compound  system  method  remark  log10 of the net rate per site in s⁻¹ at 150 °C, ignoring competing reactions  log10 of the net rate per site in s⁻¹ at 250 °C, ignoring competing reactions  log10 of the net rate per site in s⁻¹ at 350 °C, ignoring competing reactions
methylated amorphous SiO2 as a model for SiOCH, with 2.8 Si–CH3 nm⁻² and 1.4 OH nm⁻²  reaction Ru(tmm)(CO)3 → Ru(tmm)(CO)2* + CO (Ru(tmm)(CO)3 = tricarbonyl(trimethylenemethane)ruthenium) at a full inhibitor layer of acetic acid (bound by AcOH + OH* → C2H3O2* + H2O; 0.7 per nm²), in-plane cell area 1.45 nm², pressure of the gas 10 Pa  transition-state theory on optB88-vdW//r2SCAN+rVV10  not checked against measurements; an unconfirmed saddle; one patch of a glass that a learned potential made; the slab may have a lower form; with estimated vibrations  -12.9  -10.5  -8.9